When a sheet of WSSe is calculated with GLLB-SC, the hole effective mass (harmonic mean over directions) is 0.404 m0.

When ordered Sc0.5In0.5N [P4/mmm, tetragonal] is calculated with DFT-PBE, the elastic constant C33 is 275.4 GPa and the elastic constant C44 is 125.6 GPa.